Simulation summary

formula & system & functional & remark & result \\
\hline
amorphous SiO2 with 4.1 OH per nm² & WF6 adsorbed on a full inhibitor layer of (dimethylamino)trimethylsilane (bound by SiMe3(NMe2) + H* → SiC3H9* + C2H7N; 2.8 per nm²), 1.45 nm² cell, gas at 10 Pa & transition-state theory on HSE06-D3(BJ)//r2SCAN+rVV10 & not checked against measurements; one patch of a glass that a learned potential made; the slab has a lower form; with estimated vibrations & log10(equilibrium coverage) of the molecularly adsorbed species at 400 °C, as a fraction of sites and with reactions neglected -9.6 \\
amorphous Al2O3 with 7.2×10¹⁴ OH/cm² & MoO2Cl2 adsorbed on a full inhibitor layer of 1,2-ethanedithiol (bound by ethanedithiol + OH* → C2H5S2* + H2O; 2.7 per nm²), 1.11 nm² slab cell, gas phase at 10 Pa & transition-state theory on ωB97M-V//r2SCAN+rVV10 & not checked against measurements; one patch of a glass that a learned potential made; the slab has a lower form; with estimated vibrations & log10(equilibrium coverage) of the molecularly adsorbed species at 400 °C, as a fraction of sites and with reactions neglected -6.8 \\
clean W(110) & dicarbonyl(methylcyclopentadienyl)(nitrosyl)molybdenum adsorbed on a full inhibitor layer of bis(dimethylamino)dimethylsilane (bound by SiMe2(NMe2)2 → SiC4H12N* + C2H6N*; 1.3 per nm²), less one molecule per cell,, 1.48 nm² slab cell, gas phase at 10 Pa & transition-state theory on optB88-vdW//r2SCAN+rVV10 & not checked against measurements; with estimated vibrations & log10(equilibrium coverage) of the molecularly adsorbed species at 250 °C, as a fraction of sites and with reactions neglected 0.0 \\
amorphous Si3N4 with 4.3 NH2 and 4.3 NH per nm² & HfCl4 adsorbed on a full inhibitor layer of 1,2,4-triazole (bound by triazole + NH2* → C2H2N3* + NH3; 3.4 per nm²), 1.16 nm² cell, gas at 10 Pa & transition-state theory on rev-vdW-DF2//r2SCAN+rVV10 & not checked against measurements; one patch of a glass that a learned potential made; the slab has a lower form; with estimated vibrations & log10(equilibrium coverage) of the molecularly adsorbed species at 250 °C, as a fraction of sites and with reactions neglected -1.1 \\
bare TiN(100) & tetrakis(dimethylamido)hafnium adsorbed, 1.16 nm² cell, gas at 10 Pa & transition-state theory on optB88-vdW//r2SCAN+rVV10 & not checked against measurements & log10(equilibrium coverage) of the molecularly adsorbed species at 250 °C, as a fraction of sites and with reactions neglected 0.0 \\
clean Ru(0001) & methoxo(methyl)bis(methylcyclopentadienyl)hafnium adsorbed on a full inhibitor layer of (dimethylamino)trimethylsilane (bound by SiMe3(NMe2) → SiC5H14N* + ½ H2; 1.9 per nm²), less one molecule per cell,, 1.57 nm² slab cell, gas phase at 10 Pa & transition-state theory on optB88-vdW//r2SCAN+rVV10 & not checked against measurements; with estimated vibrations & log10(equilibrium coverage) of the molecularly adsorbed species at 250 °C, as a fraction of sites and with reactions neglected -3.3 \\
clean Cu(111) & (cyclopentadienyl)tris(dimethylamido)hafnium adsorbed on a full inhibitor layer of hexanethiol (bound by HexSH → C6H13S* + ½ H2; 6.1 per nm²), less one molecule per cell,, 1.48 nm² slab cell, gas phase at 10 Pa & transition-state theory on optB88-vdW//r2SCAN+rVV10 & not checked against measurements; with estimated vibrations & log10(equilibrium coverage) of the molecularly adsorbed species at 250 °C, as a fraction of sites and with reactions neglected -8.1 \\
amorphous HfO2 with 6.7×10¹⁴ OH/cm² & MoCl5 adsorbed on a full inhibitor layer of 3-hexyne (bound by hexyne + H* → C6H11*; 2.5 per nm²), less one molecule per cell,, 1.19 nm² slab cell, gas phase at 10 Pa & transition-state theory on HSE06-D3(BJ)//r2SCAN+rVV10 & not checked against measurements; one patch of a glass that a learned potential made; with estimated vibrations & log10(equilibrium coverage) of the molecularly adsorbed species at 400 °C, as a fraction of sites and with reactions neglected 0.0 \\
clean Mo(110) & HfCl4 adsorbed on a full inhibitor layer of trimethoxy(propyl)silane (bound by Si(nPr)(OMe)3 → SiC5H13O2* + CH2O* + ½ H2; 2.0 per nm²), less one molecule per cell,, 1.54 nm² slab cell, gas phase at 10 Pa & transition-state theory on r2SCAN+rVV10 & not checked against measurements; it binds more strongly between the inhibitors; with estimated vibrations & log10(equilibrium coverage) of the molecularly adsorbed species at 250 °C, as a fraction of sites and with reactions neglected 0.0 \\